Computed values

amorphous InGaZnO4 of low density (5.53 g/cm³), Ga atom (bonded to 4 O; 3.26 Å from the defect) at an O vacancy (charge +2; the missing O was bonded to 1 In and 3 Zn; nearest metals Zn at 2.1 Å, In at 2.2 Å, Zn at 2.7 Å, Zn at 2.8 Å and Ga at 3.3 Å) by r²SCAN (remark: not checked against measurements; a learned potential made the glass; without the cell's charged background, about 0.2 eV higher per unit of positive charge; with the core hole its sign may differ) -> initial-state Ga 1s binding-energy shift (relative to its element's mean in the defect-free film) 0.24 eV, initial-state Ga 1s binding-energy shift (relative to the same atom without the defect) 0.23 eV
electron-impact cracking of BCl$_2$Br gas to BCl$_2$⁺ + Br + 2e⁻ by B2GP-PLYP-D3(BJ)//ωB97X-D3(BJ) (remark: not checked against measurements) -> thermochemical threshold energy at 0 K 11.52 eV
pair of neutral Al and Mo atoms in vacuum, sign convention: + for a positive Mo end, state: lowest found by scalar-relativistic r2SCAN -> dipole moment (0.5 Å apart) 4.13 D, dipole moment (0.6 Å apart) 5.22 D, dipole moment (0.7 Å apart) 4.25 D, dipole moment (0.8 Å apart) 2.88 D, dipole moment (0.9 Å apart) 1.75 D, dipole moment (1 Å apart) 1.30 D
YRhGe (yttrium rhodium germanide) (space group Pnma), r2SCAN-relaxed structure, b < a < c by HSE06 + Boltzmann transport with a constant mean free path (remark: the same calculation in r2SCAN missed its lab check) -> ordinary weak-field Hall coefficient at 295 K (negative if electron-like) (field along a) 3.26 ×10⁻¹⁰ m³/C, ordinary weak-field Hall coefficient at 295 K (negative if electron-like) (field along b) 2.39 ×10⁻¹⁰ m³/C, ordinary weak-field Hall coefficient at 295 K (negative if electron-like) (field along c) -5.59 ×10⁻¹⁰ m³/C, ordinary weak-field Hall coefficient at 295 K (negative if electron-like) (averaged over directions) 0.021 ×10⁻¹⁰ m³/C
gas-phase dissociative ionization e⁻ + CoCp(CO)(N2) → CoCp(N2)⁺ + CO + 2 e⁻ by r2SCAN-D4//ωB97X-D3(BJ) (remark: not checked against measurements; a ground state's spin is unsure) -> thermochemical threshold energy at 0 K 8.98 eV
amorphous indium-zinc oxide (5:1 In:Zn), In atom (bonded to 4 O; to 5 O without the defect; 3.55 Å from the defect) at interstitial H (charge -1; as a hydroxyl; nearest metals Zn at 2.4 Å, Zn at 2.5 Å, In at 2.7 Å, In at 2.7 Å and In at 3.5 Å) by LAK on r2SCAN geometries (remark: such values missed their lab check, which had only other elements; a learned potential made the glass; it may ionize in a larger cell; metals trap two of the electrons, and in HSE06 such forms are almost never as stable as charge +1; includes a lasting rearrangement of the glass) -> quadrupole coupling C_Q of ¹¹⁵In -309 MHz
reaction Mo((CH3)3CNH)((CH3)3CN)(NH)* + H* → Mo((CH3)3CN)(NH)* + (CH3)3CNH2* on Mo/N-terminated β-Mo2N(001) by harmonic transition-state theory on RPBE//rev-vdW-DF2 -> log10 of the forward rate constant in s⁻¹ (200 °C, per site at unit coverages) -7.2, log10 of the forward rate constant in s⁻¹ (300 °C, per site at unit coverages) -3.6, log10 of the forward rate constant in s⁻¹ (400 °C, per site at unit coverages) -1.1
dissociation of adsorbed SiCl$_3$I into adsorbed SiCl$_2$I and an adsorbed Cl atom on Ni-terminated δ-Ni$_2$Si(100) (axes b < a < c) by RPBE//rev-vdW-DF2 (remark: the saddle is mainly another motion than the bond's breaking) -> activation barrier from the adsorbed reactant 0.43 eV, energy of the transition state relative to the gas-phase reactant 0.21 eV
polar orthorhombic (Pca21) ZrO2 with Y on 12.5% of the cation sites and compensating vacancies on 3.12% of the O sites, with the dopants filling adjacent cation planes in turn, normal to the polar phase's a axis, stress-free, Zr28Y4O62 cell, uniform polarization reversal with oxygen crossing the cation planes, through Pbcm by PBEsol (remark: the same calculation in r2SCAN+rVV10 missed its lab check; the polar phase is strongly distorted; includes an atom's hop to another site; real films switch at far lower fields) -> intrinsic coercive field from the path's steepest slope (forward) 18.1 MV/cm, intrinsic coercive field from the path's steepest slope (backward) 16.2 MV/cm
one added water molecule (whole or as two hydroxyls) in amorphous Ga-Zn oxide (Ga:Zn = 1:5), at a site beside a void where it rests at charge 0 as two hydroxyls, with O bonded to Zn at 1.94 Å, Zn at 2.01 Å, Zn at 2.36 Å, and O bonded to Zn at 2.12 Å, Zn at 2.13 Å, Zn at 2.14 Å, Fermi level at the conduction band minimum, against water vapour by HSE06 (relaxed in HSE06) (remark: a learned potential made the glass; not checked against measurements, and a related check on crystals missed; without dispersion; one site in one model) -> formation energy (charge 0) -1.54 eV
elementary step CCO* + * → CO* + C* on Ru(0001) by harmonic transition-state theory on optB88-vdW//rev-vdW-DF2 (remark: the same calculation in rev-vdW-DF2 missed its lab check on barriers) -> log10 of the forward rate constant in s⁻¹ (200 °C) 8.4, log10 of the forward rate constant in s⁻¹ (300 °C) 9.2, log10 of the forward rate constant in s⁻¹ (400 °C) 9.7, log10 of the backward rate constant in s⁻¹ (300 °C, per site at unit coverages) 3.4
amorphous AlOF, reaction Al* + 3 F* + 3 Sn(acac)2(g) → Al vacancy + Al(acac)3(g) + 3 SnF(acac)(g) at a top Al atom (originally bonded to 4 F and 2 O), in a rebuilt form of the surface, 1.39 nm² cell by r2SCAN+rVV10 (remark: this method missed its lab check on which materials etch; one site of one small amorphous model) -> overall reaction energy per atom removed 3.69 eV